DFT results

- Ta3W3B4 (Cm): r2SCAN+rVV10 density of states within about 0.4 eV of the Fermi level 0.301 states/eV per atom